Calculated properties

formula	system	method	remark	initial-state Ga 1s binding-energy shift (relative to its element's mean in the defect-free film) [eV]	initial-state Ga 1s binding-energy shift (relative to the same atom without the defect) [eV]
non-crystalline InGaZnO4	Ga atom (bonded to 4 O; 2.81 Å from the defect) at an O vacancy holding one H (charge -1; as H on metal; the missing O was bonded to 2 In, 1 Ga and 1 Zn; nearest metals In at 1.6 Å, In at 2.0 Å, Zn at 2.2 Å, Ga at 3.3 Å and Ga at 3.4 Å)	r²SCAN	not checked against measurements; a learned potential made the glass; metals trap two of the electrons, and in HSE06 such forms are almost never as stable as charge +1; without the cell's charged background, about 0.2 eV higher per unit of positive charge; with the core hole its sign may differ	0.16	0.09
amorphous Ga2O3	Ga atom (bonded to 4 O and 1 H; to 5 O without the defect; 1.86 Å from the defect) at an O vacancy holding one H (charge -1; as H on metal; the missing O was bonded to 4 Ga; nearest metals Ga at 1.9 Å, Ga at 2.1 Å, Ga at 2.2 Å, Ga at 2.3 Å and Ga at 3.2 Å)	r²SCAN	not checked against measurements; a learned potential made the glass; metals trap two of the electrons, and in HSE06 such forms are almost never as stable as charge +1; without the cell's charged background, about 0.2 eV higher per unit of positive charge; with the core hole its sign may differ	0.07	0.14